formula & symmetry & system & theory & remark & result \\
\hline
LiC6 & P6/mmm & - & DFT-PBE & - & minimum optical phonon frequency ω$_{min}$ at the Γ point (imaginary modes negative) 193.6 cm-1 \\
Cd3MgS3Se & R3m & - & DFT-PBEsol & - & minimum optical phonon frequency ω$_{min}$ at the Γ point (imaginary modes negative) 48.07 cm-1; mean high-frequency relative permittivity 5.989; isotropically averaged refractive index n(λ → ∞) 2.447 \\
BiTaK$_{2}$O$_{6}$ & P4/mmm, No. 123 & - & DFT-PBE & doubtful & minimum optical phonon frequency ω$_{min}$ at the Γ point (imaginary modes negative) -153.4 cm-1 \\
cubic Na$_{3}$SbSe$_{4}$ & - & - & PET-OMAD-S (machine-learned potential) & - & minimum optical phonon frequency ω$_{min}$ at the Γ point (imaginary modes negative) 60.91 cm-1 \\
ordered Hf$_{0.5}$Zr$_{0.5}$S$_{2}$ & P$\bar{3}$m1, No. 164 & +4.5% (0001) biaxial strain, out-of-plane dimension fixed & PBE+D3(BJ) & - & minimum optical phonon frequency ω$_{min}$ at the Γ point (imaginary modes negative) 23.17 cm-1 \\
B2 RhFe & Pm$\bar{3}$m, No. 221 & -3% biaxial strain parallel to (001) & DFT-PBEsol & - & minimum optical phonon frequency ω$_{min}$ at the Γ point (imaginary modes negative) 205.2 cm-1 \\
tetragonal TaMoCuAl$_{5}$ & P4/mmm, #123 & - & SevenNet-0 (machine-learned potential) & - & minimum optical phonon frequency ω$_{min}$ at the Γ point (imaginary modes negative) 77.41 cm-1 \\
TiSn2S6 & P-3m1 & - & PET-OMat-S+D3(BJ) (machine-learned potential) & - & minimum optical phonon frequency ω$_{min}$ at the Γ point (imaginary modes negative) -47.83 cm-1 \\